First-principles data

Q: What does r²SCAN+rVV10 give for a full inhibitor layer of (dimethylamino)trimethylsilane (bound by SiMe3(NMe2) → SiC5H14N* + ½ H2) on clean c-TaN(100), distorted (1.54 nm² supercell, coverage of 1.9 molecules/nm²) (remark: its electronic state is in doubt)?
A: The mean d(C-Ta) of the bonds to the surface is 2.24 angstrom, the mean d(N-Ta) of the bonds to the surface is 2.42 angstrom, the mean Q_Bader of a molecule's largest adsorbed fragment is -0.57 e and the difference in cell dipole moment, inhibited minus uninhibited surface (positive if its positive end points outward) is 0.69 e Å.